First-principles data

We ran GGA-PBEsol on the (010) MoW surface (Cmmm) (11.1 Å film) and found that its vacuum work function is 4.74 eV.
When a neutral Ge-on-W antisite (next to 2 Ge and 8 Si) in NbW2GeSi5 (Cm) (27-atom cell, from the pure elements) is calculated with PET-OMAD-S (machine-learned potential), the E_form is 3.91 eV.
We ran r²SCAN on As substituting for Te in Cs3TeF (Pm-3m) (1 in 7) and found that its total spin moment per cell is 1 μB and its max. atomic spin moment ms is 0.750 μB.
We ran LDA on GeMgO₆Si₂ (R3) and found that its atomic volume is 11.2 Å³ per atom.
We ran GGA-PBEsol on a V_O× center (site 1 of 2) in lithium peroxide (P6̄2m) (36-atom cell, Li-rich) and found that its E_form is -2.30 eV.
We ran GGA-PBEsol on a Sn_Mo center in MoN₂Nb (P6̄m2) (1 in 9) and found that its N(E) within ~0.4 eV of EF is 0.392 states/eV per atom.
We ran GGA-PBE on the (010) Ag₃H₄LiPd₂ surface (Amm2) (4.6 Å film) and found that its N(E) within ~0.2 eV of EF is 0.138 states/eV per atom.
When the (100) yttrium nickel borocarbide surface (I4/mmm) (7.0 Å film) is calculated with GGA-PBE, the vacuum work function is 4.11 eV.
We ran PBE+D3(BJ) on a Sb_Se center (site 2 of 2) in Pt₃S₆Se₂Sn (P3m1) (1 in 6) and found that its substitution energy is 0.48 eV.
We ran r²SCAN on a V_P× center (next to 2 Al and 2 Ga) in AlAs₂Ga₄P₃ (Cm) (30-atom cell) (remark: doubtful: the moment doesn't fit the electron count, so bands are partly filled on this k-mesh) and found that its total spin moment per cell is 0.756 μB and its max. atomic spin moment ms is 0.087 μB.
When the (101̄0) CdMg₃O₆Zn₂ surface (P31m) (10.0 Å film) is calculated with GGA-PBEsol, the E_vac − E_CBM is 4.18 eV.
When a Nb_Hf center in HfMn₂O₆Ti (R3) (1 in 4) is calculated with GGA-PBEsol, the total spin moment per cell is 1 μB and the max. atomic spin moment ms is 4.433 μB.
We ran GGA-PBE on an Al_Sn center (site 1 of 3) in GeN₈Si₂Sn₃ (Pm) (1 in 6) (remark: doubtful) and found that its substitution energy is -2.18 eV.
When SSeW (P3̄m1) is calculated with LDA, the directionally averaged hole effective mass (harmonic mean) is 0.809 m₀.
We ran r²SCAN on an In_Si center (next to 3 Mo, 5 Si and 2 W) in MoSi₆W₂ (Fmmm) (1 in 18) and found that its substitution energy is 2.32 eV.
We ran HSEsol on PbRuO3 (I4/mcm) and found that its calculated band-gap energy is 0.00 eV.
When CoCu (P4/mmm) is calculated with EAM (force field), the atomic volume is 11.4 Å³ per atom.
We ran GGA-PBE on Ni₃Sb₄ (C2/m) and found that its N(E) within ~0.4 eV of EF is 0.516 states/eV per atom.
When a slab cut parallel to the (101) plane of copper(II) oxide (about 8 Å thick, with Se for the outermost O) is calculated with PBE+U, the net magnetic moment μ is 0.12 Bohr magnetons per atom.
We ran GGA-PBE on CMoNNb (P6₃mc) and found that its N(E) within ~0.2 eV of EF is 0.276 states/eV per atom.
We ran GGA-PBE on a sheet of SnSTe and found that its lattice parameter a is 3.894 Å, its mean nearest-neighbor separation is 2.754 Å, its thickness excluding van der Waals radii is 3.320 Å and its avg. distance from Te to its 3 NNs is 2.942 Å.
When the (100) surface of GaNO4 (I-4) (9.1 Å film) is calculated with SevenNet-0 (machine-learned potential), the E_surf is -0.70 J/m².
We ran LDA on a 2D form of STeTi (P3m1) (1 layer) and found that its vacuum work function is 5.29 eV.
When an Ag_Mg center in MgO₂Zn (Pmc2₁) (1 in 8) is calculated with AM05, the total spin moment per cell is 0.999 μB and the max. atomic spin moment ms is 0.306 μB.